- Si(111) surface with its remaining dangling bonds terminated by H, reaction SiH2Cl2(g) → SiHCl2* + H* (dissociative adsorption) at two neighbouring top atoms (bare Si and bare Si), surface supercell of 1.15 nm²: RPBE//r2SCAN+rVV10 (remark: not checked against measurements) adsorption energy prior to reaction, negative for binding 0.16 eV, reaction energy relative to the separated reactants -1.86 eV